First-principles data

We ran r2SCAN on a neutral Ir-on-Sc antisite in Sc3IrGa5 (space group P31m) (27-atom cell) and found that its average outward relaxation of the first-neighbor shell around the defect is -0.035 Å and its largest displacement of a host atom is 0.270 Å.
We ran MACE-MPA-0 (machine-learned potential) on an Al dopant on a Pt site (Al_Pt) in Ca-Pt-Ga compound Ca₃Pt₂Ga₄ (space group C2/m) (sublattice concentration 1/6) and found that its substitution energy E_sub is 1.46 eV.
When a P dopant on an O site (P_O) (site 4 of 11) in Bi₄Ta₂O₁₁ (bismuth tantalum oxide) (space group P1̄) (sublattice concentration 1/22) is calculated with DD-r2SCANH, the calculated largest energy gap near the Fermi level is 2.084 eV, the calculated gap between the highest occupied and lowest unoccupied levels is 2.084 eV, the net spin magnetic moment per cell is 1 Bohr magnetons and the maximum spin magnetic moment on a single atom is 0.327 Bohr magnetons.
When the (100) surface of TiTa5 (space group P21/m) (10.7 Å film) is calculated with HISS, the work function is 3.85 eV.
When a Mg dopant on an Al site (Mg_Al) (next to 4 P) in ordered In₀.₂₅Al₀.₇₅P₀.₇₅Sb₀.₂₅ (space group R3m) (sublattice concentration 1/12) is calculated with r2SCAN+D3(BJ)-ATM (remark: doubtful: the moment doesn't fit the electron count, so bands are partly filled on this k-mesh), the calculated largest energy gap near the Fermi level is 0.827 eV and the calculated gap between the highest occupied and lowest unoccupied levels is 0.000 eV.
When a Rh dopant on a Co site (Rh_Co) in Ir-Co-Ga compound IrCoGa₂ (space group P4/mmm) (sublattice concentration 1/8) is calculated with r2SCAN, the density of states within about 0.4 eV of the Fermi energy is 0.283 states/eV per atom, the spin polarization near EF is 15.67 % and the maximum spin magnetic moment on a single atom is 1.069 Bohr magnetons.
We ran PBEsol+DMFT on Sr₃Ti₂O₆ (strontium titanium oxide) (space group I4/mmm) and found that its largest local d moment surviving at long times in the paramagnet is 0.211 Bohr magnetons and its largest instantaneous d-shell magnetic moment is 1.318 Bohr magnetons.
When Se substituting for Bi in hexagonal K3Bi (space group P63/mmc) (1 in 6) is calculated with r2SCAN, the unit cell dimension a is 6.146 Å, the lattice constant c is 10.95 Å, the mean distance between the dopant and its 11 nearest neighbours is 3.836 Å and the volume change per atom is -1.037 %.
When the (112̄0) face of MgSnCoF₆ (magnesium tin cobalt fluoride) (space group P312) (10.6 Å slab) is calculated with PBEsol+DMFT, the largest local d moment surviving at long times in the paramagnet is 2.939 Bohr magnetons and the largest instantaneous d-shell magnetic moment is 2.950 Bohr magnetons.
We ran r2SCAN on ordered Ga₀.₂₅Al₀.₇₅P₀.₇₅Sb₀.₂₅ (space group Cm) and found that its cell volume per atom is 22.5 Å³ per atom.
When ordered Sn₀.₅Ge₀.₂₅Si₀.₂₅ (space group Pm) is calculated with PBEsol, the density of states within about 0.4 eV of the Fermi energy is 0.098 states/eV per atom.
We ran PET-OMAD-S (machine-learned potential) on a neutral Mg-on-Si antisite (Mg_Si) in Mg₃Y₃CuSi₂ (magnesium yttrium copper silicide) (space group P6̄2m) (27 atoms per supercell, pure elements as reference) and found that its formation enthalpy is 2.56 eV.
We ran r2SCAN on Tl₂CN₂ (space group P1̄) and found that its unit cell dimension a is 5.322 Å, its cell length b is 6.857 Å and its lattice constant c is 9.837 Å.
When a neutral missing Rh atom (V_Rh) (4-fold site) in Mg₄Rh₇As₆ (magnesium rhodium arsenide) (space group Im3̄m) (34 atoms per supercell, pure elements as reference) is calculated with HSE06 (remark: doubtful: it includes the strain energy of another functional's geometry), the formation enthalpy is 1.89 eV.
We ran PET-MAD-S 1.6 (machine-learned potential) on the (100) face of La-Pd-Al compound LaPd₅Al₂ (space group I4/mmm) (8.3 Å slab) and found that its E_surf is 1.46 J/m2.
We ran r2SCAN on the (0001) face of Fe-Co compound Fe₇Co₂ (space group P3̄m1) (7.3 Å slab) and found that its magnetization M is 2.62 Bohr magnetons per atom.
When the (11-20) surface of CsMnVCl6 (space group P312) (9.5 Å film) is calculated with r2SCAN+rVV10 (remark: doubtful: it includes the strain energy of another functional's geometry), the E_surf is 0.22 J/m2.
When ordered Mo₃Sb₀.₅As₀.₅ (space group Pm3̄) is calculated with rSCAN, the cell volume per atom is 15.8 Å³ per atom.
When La₂VAsO₈ (space group I4̄m2) is calculated with M11-L, the me* is 2.00 m_e.
When a neutral B vacancy (site 1 of 3) in Al2B5N7 (space group Cm) (42-atom cell) is calculated with HLE16, the calculated gap between the highest occupied and lowest unoccupied levels is 0.659 eV.
We ran PBEsol on Ti₄BTe₂ (space group I4/m) and found that its density of states within about 0.4 eV of the Fermi energy is 0.858 states/eV per atom.
When Sr₄Mg₂In₆Al₇Cd (space group C2) (two solute atoms near each other) is calculated with HSE06, the density of states within about 0.4 eV of the Fermi energy is 0.233 states/eV per atom.
We ran PBEsol+DMFT on an Al dopant on a Mn site (Al_Mn) in MnSe (manganese selenide) (space group I4̄m2) (sublattice concentration 1/16) and found that its largest local d moment surviving at long times in the paramagnet is 4.792 Bohr magnetons and its largest instantaneous d-shell magnetic moment is 4.814 Bohr magnetons.
We ran r2SCAN on Ta4W5 (space group I4/mmm) and found that its density of states within about 0.4 eV of the Fermi energy is 0.660 states/eV per atom.